{"compound": "InAlP2:Mg (P-4m2, [Mg] = 6.8×10²⁰ cm⁻³, 6.25% of Al sites)", "system": "long-range-ordered alloy, regularly spaced neutral dopants, constrained to the pristine r2SCAN cell, no SO coupling", "method": "r2SCAN", "remark": "the same calculation in HSE06 missed its lab check", "plasma effective mass of holes (undoped host, rigid bands, same carrier density) [m_0]": 0.661, "ħω_p (unscreened, undoped host in the RBA, equal hole density) [eV]": 1.19}